According to PBE0-D3(BJ), gaseous TaH3Cp2 has a dipole moment μ of 2.58 D, an E_HOMO of -6.46 eV, a calculated HOMO-LUMO gap (E_LUMO − E_HOMO) of 6.19 eV, a zero-point energy (ZPE) of 507.3 kJ mol⁻¹ and a S°(298 K) of 399 J/(mol K).
According to rev-vdW-DF2, gaseous Sn(StBu)4 (from the crystal with space group P-421c, 2 formula units per primitive cell) has a dipole moment μ of 0.01 D, a minimum harmonic wave number of 23 cm^-1 and a ⟨Sn–S⟩ of 2.436 Å.
According to scalar-relativistic r2SCAN, the Be + Au system (two neutral atoms in free space) (μ < 0 if Au is δ−, lowest-energy electronic solution found) has a dipole moment at a separation of 0.45 Å of -1.66 D, a dipole moment at a separation of 0.5 Å of -1.59 D, a dipole moment at a separation of 0.6 Å of -1.74 D, a dipole moment at a separation of 0.7 Å of -2.55 D, a dipole moment at a separation of 0.8 Å of -1.67 D and a dipole moment at a separation of 0.9 Å of -0.99 D.
At the ωB97X-D3(BJ) level, gaseous AlBrCl2 shows a dipole moment μ of 0.16 D.